Calculated properties

We ran r²SCAN+rVV10 on GaMe3 adsorbed on fluorinated wurtzite ZnO(10-10), with 11.9 F per nm² (coverage 0.75 per nm², intact) (remark: partly dissociated, with a bond stretched by over 18%; the surface is metastable, as it has a lower form; at best metastable, as a reacted form is lower in r2SCAN+rVV10; a bond of the surface opens) and found that its shortest bond from adsorbate C to surface Zn is 1.99 Å, its shortest bond from adsorbate Ga to surface F is 1.97 Å, its largest change in Ga-C bond length on adsorption is 0.415 Å and its largest change in C-H bond length on adsorption is 0.011 Å.